Computed values

- the gas-phase abstraction MoH2Cp2 + NH2 → MoHCp2 + NH3: ωB97M-V//ωB97X-D3(BJ) (remark: this method missed its lab check on activation energies) enthalpic barrier at 298 K from infinitely separated reactants along the doublet reaction path -7.9 kJ mol⁻¹
- gas-phase reaction PdCp(allyl) + H2O → PdCp(OH) + propene: ωB97M(2)//PBE0-D3(BJ) (remark: not checked against measurements; a ground state's spin is unsure) reaction enthalpy change, ΔH_rxn (298 K) 180.2 kJ mol⁻¹
- Nb vacancy on Al/Nb-terminated D022 Al3Nb(112), unreconstructed surface: r2SCAN + transition-state theory with r2SCAN vibrations (remark: this method missed its lab check on pure metals' adatoms; a lower path may exist; uses lower magnetic states in which it wasn't relaxed; an unusually large prefactor, for which the harmonic approximation is untested) log10[Dd (cm²/s)] along [11-1] at T = 300 °C -45.2, log10 of the surface diffusion coefficient for mass transport times layer thickness, δD_s in cm³/s, at 100 °C along [11-1] for the stoichiometric crystal -83.0, log10 of the surface diffusion coefficient for mass transport times layer thickness, δD_s in cm³/s, at 300 °C along [11-1] for the stoichiometric crystal -56.5, log10 of the surface diffusion coefficient for mass transport times layer thickness, δD_s in cm³/s, at 400 °C along [11-1] for the stoichiometric crystal -49.1
- zinc-blende SiGe [F-43m], Ir on Si's site, an ordered alloy, in its lowest form at each charge: DD-r2SCAN (remark: the same atoms are lower as another defect; the spin is unsure; not checked against measurements) ΔV_rel (q = -1, EF = EV) -0.6 Å3, charge-state -1 relaxation volume, Fermi level pinned to the conduction band edge 2.0 Å3, minimum dE_f/dε over defect orientations for biaxial tensile strain in the (001) plane, q = -1, EF at the VBM -76 meV/%, maximum dE_f/dε over defect orientations for biaxial tensile strain in the (001) plane, q = -1, EF at the VBM 44 meV/%, strain sensitivity of the defect formation energy under [110] uniaxial tensile stress, signed minimum over orientations (q = -1, Fermi level at VBM) -120 meV/%, maximum strain derivative of the defect formation energy over orientations, uniaxial tension along [110], charge state -1, Fermi level at the VBM 47 meV/%
- ion-pair production in the gas phase (e + BFBr2 → BBr2⁺ + F⁻ + e): B2GP-PLYP-D3(BJ)//ωB97X-D3(BJ) (remark: not checked against measurements) 0 K thermochemical limit for the reaction 10.67 eV
- isolated slab with 4 metal-atom layers built from bulk non-polar Pbcn ZrO2 in the (001) orientation, orientation given in the axes of a 5.0 × 5.6 × 5.2 Å cell, both faces clean: r2SCAN on r2SCAN+rVV10 geometries (remark: not checked against measurements; the Pbcn crystal isn't quite a minimum; the film left that phase as it relaxed, and what it became depends on the search) surface excess energy per unit area relative to the parent crystal, averaged over both sides 1.448 J/m2, E_rel (reference: bulk monoclinic P21/c) 763.8 meV per cation, magnitude of the vacuum-level offset between the two faces 0.00 eV
- bare (100) face of W, one impact of a neutral 8 eV He atom, incident along the normal, on a line that passes 0.42 Å from W at the top and 1.76 Å from W 1.5 Å below the top, slab at 0 K: r2SCAN molecular dynamics (remark: one trajectory, not a mean) maximum depth d_max of He below the topmost host atom (negative above it) -1.14 angstrom, closest-approach distance r_min of the projectile to any tungsten atom 1.24 angstrom, max. recoil KE of any W slab atom 0.49 eV
- perovskite modification of BaTiO3, Cm phase under 0% (111) epitaxial strain: DFT-PBEsol (remark: not checked against measurements; functionals give different space groups) wavenumber of the lowest-lying optic mode at the Brillouin-zone centre (20-atom cell, no LO–TO splitting) 101 cm^-1, highest optical phonon frequency at q = 0 (20-atom cell, no non-analytical correction) 768 cm^-1
- second intermediate in the aqueous oxidation of the Ga-P bond of Ga(OH)2(H2O)-PH2 (a cluster model of GaP) by Br2, 3 further explicit waters, etchant at 1 mol/L, multistep oxidation; at this point: with the bond whole and no new group other than water on the metal after the oxidant has split: B3LYP-D4/C-PCM internuclear distance of the scissile Ga–P bond to the leaving group 2.444 angstrom
- OH-terminated amorphous SiO2 (4.1 OH nm⁻²), reaction O-H* + Ru(acac)3 → O-Ru(acac)2* + Hacac (Ru(acac)3 = tris(acetylacetonato)ruthenium) at a full inhibitor layer of bis(dimethylamino)dimethylsilane (bound by SiMe2(NMe2)2 + H* → SiC4H12N* + C2H7N; 2.1 per nm²), less one molecule per cell,, in-plane cell area 1.45 nm², pressure of the gas 10 Pa: transition-state theory on HSE06-D3(BJ)//r2SCAN+rVV10 (remark: not checked against measurements; one patch of a glass that a learned potential made; the reference layer relaxed to a lower form; the slab has a lower form; with estimated vibrations) kB T² d ln k/dT for the reaction from the adsorbed state at 250 °C 1.31 eV, log k (base 10, k in s⁻¹) for the surface reaction from the adsorbed state at 250 °C -2.0, log10 of the back-reaction rate constant in s⁻¹ at 250 °C 7.1, Arrhenius activation energy for desorption of the gaseous product at 250 °C 1.02 eV, lg(k_des/s⁻¹) for gaseous product desorption, T = 250 °C 7.8, log10 of the reaction probability at 250 °C -9.6
- the gas-phase reaction cyclo[CH(SiCl3)CHCHCHCH] → cyclo[C(SiCl3)CHCHCHCH] + H: r2SCAN+rVV10//PBE0-D3(BJ) (remark: not checked against measurements) molar enthalpy of reaction at 298 K 328.5 kJ mol⁻¹
- a-Si3N4 with 4.3 NH2/nm² and 4.3 NH/nm², reaction N-H* + Hf(NMe2)4 → N-Hf(NMe2)3* + HNMe2 (Hf(NMe2)4 = tetrakis(dimethylamido)hafnium) at a full inhibitor layer of CF3COOH (bound by CF3COOH + NH2* → C2O2F3* + NH3; 3.4 per nm²), surface cell area 1.16 nm²: rev-vdW-DF2//r2SCAN+rVV10 (remark: not checked against measurements; its edge-sharing tetrahedra may be unusually reactive; one patch of a glass that a learned potential made; the slab has a lower form) apparent barrier (transition state vs. separated reactants) 0.92 eV, surface reaction barrier starting from the adsorbed state 1.54 eV, shift of the transition-state energy by the inhibitor, inhibited less uninhibited surface, each at its best site 1.55 eV, reaction energy before product desorption, relative to the separated reactants 0.92 eV, reaction energy from the separated reactants to the separated products -0.11 eV
- monolayer WS2, etch step ClF3(g) → ClF2 (near the surface, with no covalent bond to it) + F (on 1 S), where the ClF2 is held as an anion (ClF3 breaking its Cl-F bond), cell area 1.39 nm²: RPBE//r2SCAN+rVV10 (remark: not checked against measurements) reactant adsorption energy (negative if bound) 0.07 eV, energy change on forming the product from the separated reactants 0.34 eV
- GeH4 adsorbed on Cl-terminated Ge(100)-(2×1) with one Cl per dimer atom, molecular adsorption, coverage 0.78 nm⁻²: ωB97M-V//r2SCAN+rVV10 (remark: not checked against measurements) adsorption energy E_ads (negative = exothermic) -0.16 eV
- amorphous InGaZnO4 of low density (5.53 g/cm³), O atom (bonded to 2 In, 1 Ga and 1 Zn; 3.19 Å from the defect) at an O vacancy (charge 0; the missing O was bonded to 1 Ga and 2 Zn; nearest metals Ga at 1.4 Å, Zn at 1.8 Å, Ga at 2.9 Å, Zn at 3.1 Å and Ga at 3.8 Å): LAK on r2SCAN geometries (remark: such values missed their lab check; a learned potential made the glass; the sign means little, as η is near 1) oxygen-17 quadrupolar coupling C_Q 3.46 MHz
- surface-bound O2 on silicon-terminated NbSi2(10-12): r2SCAN+rVV10//rev-vdW-DF2 (remark: the same calculation in rev-vdW-DF2 missed its lab check on binding energies; some starts fell apart, so it may be short-lived) harmonic Gibbs free energy of adsorption at 10 Pa and 200 °C -1.44 eV, harmonic Gibbs free energy of adsorption at 10 Pa and 300 °C -1.19 eV, harmonic Gibbs free energy of adsorption at 10 Pa and 400 °C -0.95 eV
- perovskite modification of BaZrO3, (001) film at +1% biaxial strain, space group Fmmm, pseudocubic axes a ≤ b, single domain at 0 K and fixed strain: DFT (LDA) (remark: not checked against measurements; its symmetry isn't settled) large-signal εr (E ⊥ film plane, ±1 MV/cm) 45.9, through-thickness polarization induced by a 1 MV/cm field 3.98 μC/cm2, stored energy density at an out-of-plane field of 1 MV/cm 1.96 J/cm³
- surface reaction Ti(NH2)Br_ads → TiBr_ads + NH2_ads at the N/Ti-terminated (100) surface of TiN: rev-vdW-DF2 breaking Ti-N bond distance at the TS 3.49 angstrom, magnitude of the imaginary frequency at the transition state in the rigid-slab approximation 145 cm^-1, net Bader charge of the adsorbate at the transition state 0.02 e, zero-point vibrational energy correction to the forward reaction barrier -0.03 eV
- amorphous In-Ga-Zn oxide (In:Ga:Zn = 2:2:1), Ga atom (bonded to 5 O at 1.88 to 2.05 Å), defect-free, quenched sample 1: DFT (r2SCAN) (remark: such values missed their lab check; a learned potential made the glass; the sign means little, as η is near 1) ⁷¹Ga quadrupolar coupling constant C_Q -25.0 MHz, quadrupolar asymmetry 0.97
- the reaction BHCl* → BH* + Cl* on Rh(111): RPBE//rev-vdW-DF2 intrinsic activation energy of the surface step, from the adsorbed reactant 0.16 eV
- orthorhombic nickel monosilicide [Pnma], self-supporting film (orientation (010), thickness 0.67 nm), slab of 4 atomic layers, ordered N adlayer (3.5 atoms/nm²) on the top surface, 300 K, transport along [001]: DFT (r2SCAN) (remark: not checked against measurements) ballistic conductance per unit width 2.77 G₀/nm, conductance per unit cross-section in the ballistic limit 0.322 ×10¹⁵ S/m², ballistic conductance per unit area relative to bulk 0.640, electrical conductivity normalized to the bulk value for the same constant relaxation time 0.337, fraction of the adsorbate-free film's ballistic conductance along the same lattice direction 0.658
- the 180° domain wall on (11-20) in wurtzite Ga0.500Sc0.500N, the armchair inversion boundary, one random arrangement of 240 sites: r2SCAN on r2SCAN+rVV10 geometries (remark: not checked against measurements) γDW 183 mJ/m², average domain wall migration barrier per unit area for a one-step advance of a flat wall 103 mJ/m²
- gas-phase reaction NBr2 → NBr + Br: CCSD(T)//PBE0-D3(BJ) (remark: not checked against measurements) BDE_298 149.4 kJ mol⁻¹
- amorphous oxide with a metal composition of In:Ga:Zn = 5:1:6, In atom (bonded to 6 O; 3.80 Å from the defect) at an O vacancy holding one H (charge -1; as H on metal; the missing O was bonded to 1 In, 1 Ga and 1 Zn; nearest metals Ga at 1.8 Å, Zn at 2.1 Å, In at 2.7 Å, In at 3.0 Å and Zn at 3.0 Å): DFT (r2SCAN) (remark: not checked against measurements; a learned potential made the glass; it may ionize in a larger cell; metals trap two of the electrons, and in HSE06 such forms are almost never as stable as charge +1; includes a lasting rearrangement of the glass; without the cell's charged background, about 0.2 eV higher per unit of positive charge; with the core hole its sign may differ) In 1s binding energy shift in the initial-state approximation, relative to the In mean in the pristine film -0.05 eV, In 1s binding energy shift without final-state effects, relative to the same atom in the absence of the defect -0.11 eV